1. cubic PtAg3 (Pm-3m), Mg(Ag), on 1 of 24 sublattice sites: HSE06 substitution energy -1.61 eV